First-principles data

At the r2SCAN level, an added Ti atom in a-SiCN:H (H content 21 at.%) (q = +2, average of the lowest-energy sites of the cells) (remark: the glass is a bond-switching model; the guest binds to a flaw of the glass in some cells) shows a Bader charge of Ti of 1.90 e and a net spin moment of 0.0 μB.